Computed values

According to r2SCAN with HSE06 band edges, interstitial H in Mg4CdS5 (I-4m2) (in the growth that favours it most) has an E_form at the VBM (q = +1) of -0.17 eV and an E_form at the VBM (q = -1) of 4.36 eV.

At the DFT (r2SCAN) level, the (001) surface of BaIn4 (I4/mmm) (ending in Ba over In and, on the other side, ending in In over 2 In) shows an average surface energy of the two slab faces of 0.73 J m-2 and a mean direction-averaged surface stress (tensile positive) of 0.2 N/m.

According to DFT (r2SCAN), the (102) surface of Sc2GeS4 (Pnma) (ending in Ge over 2 S, from the bulk band edges) has an IP of 6.00 eV.

According to hybrid DFT (HSE06), N on the O site (NO) in lanthanum pyrosilicate (P1, no. 1) (site at 0.56 0.63 0.11, multiplicity 1, Wyckoff letter a) has a trap level E_t − E_v (3+/2+) of 0.18 eV, a trap depth E_c − E_t (3+/2+) of 5.98 eV, a trap level E_t − E_v (0/-) of 2.04 eV and a trap depth E_c − E_t (0/-) of 4.12 eV.

According to r2SCAN+rVV10, the (001) surface plane of Ge4Te3Se (P2/c, no. 13) (terminated by 2 Ge, with Te3Se beneath, from the bulk band edges) has an IP of 4.28 eV.

At the DFT (r2SCAN) level, the (0001) surface plane of trithorium tetranitride (R-3m, no. 166) (N-terminated, with Th beneath) shows a Δz of surface N (positive away from the slab center) of -0.09 angstrom.

According to DFT (r2SCAN), a random mixed crystal of Hf0.938Nb0.062O2 (P21/c, no. 14) has an average volume per atom of 11.5 Å³/atom.

According to r2SCAN with HSE06 band edges, a Ti-on-Tm antisite (TiTm) in thulium dititanate (Fd-3m, no. 227) (remark: further charges may be stable; 4f levels left out) has a trap level E_t − E_v (+/0) of 3.44 eV, a trap depth E_c − E_t (+/0) of 0.97 eV, a trap level E_t − E_v (0/3-) of 3.65 eV and a trap depth E_c − E_t (0/3-) of 0.76 eV.